DFT results

r²SCAN+rVV10 predicts that C5H9Br4FeN2 (space group P21) has a magnetic moment of 0.00 μB per atom.